First-principles data

- hcp Y in P63/mmc: r2SCAN density of states within about 0.2 eV of the Fermi level 1.869 states/eV per atom, mean Fermi velocity 2.836 10⁵ m/s